{"compound": "Ca2Co3Ag", "space_group": "R-3m", "method": "r2SCAN meta-GGA", "formation energy [eV per atom]": 0.08}
{"compound": "CdPb4S5", "space_group": "Immm", "method": "DFT-LDA", "formation energy [eV per atom]": -0.60}
{"compound": "Ba3Al2MoO9", "space_group": "P-3m1", "method": "DFT (PBEsol)", "formation energy [eV per atom]": -2.83}
{"compound": "ordered In0.4Ga0.6As", "space_group": "I-4m2", "method": "r2SCAN meta-GGA", "formation energy [eV per atom]": -0.41}